Simulation summary

Q: What does r²SCAN+rVV10 give for the ligand transfer F* + Si(CH3)4 → CH3* + SiF(CH3)3, which hands CH3 to a top Al atom (originally bonded to 4 F and 2 O) on amorphous form of AlOF (1.39 nm² cell) (remark: one site of one small amorphous model; the ligand ends on another atom; the starting site has a lower form)?
A: The new carbon–aluminum bond length in the product is 2.87 Å.

Task: estimate the r²SCAN+rVV10 result for the ligand transfer F* + AlCl(CH3)2 → CH3* + AlFCl(CH3), which hands CH3 to a top Al atom (originally bonded to 5 F) on amorphous form of AlF3 (1.39 nm² cell) (remark: one site of one small amorphous model).
Answer: new carbon–aluminum bond length in the product 1.92 Å

Q: What does r²SCAN+rVV10 give for the ligand transfer F* + Si(CH3)4 → CH3* + SiF(CH3)3, which hands CH3 to a top Al atom (originally bonded to 3 O and 3 F) on fluorinated α-Al2O3(0001) with 15.3 F/nm² (1.37 nm² cell) (remark: a surface atom is also pulled from its site; the product has a lower form)?
A: The new carbon–aluminum bond length in the product is 1.91 Å.